Computed values

1. (101)-oriented alpha-cristobalite SiO2 with 4.9 Q3 Si-OH surface sites per nm², band of the O-H stretch of weakly hydrogen-bonded OH bonded to Si (3 modes per cell) at the reacting site after the step O-SiMe3* + WF6 → O-WF5* + SiMe3F (earlier: SiMe3(NMe2) binds at O-H and loses NMe2 as HNMe2), cell covering 1.6 square nanometres: rev-vdW-DF2 (remark: the product may have lower forms) mean length of the bonds involved in the stretch 0.976 Å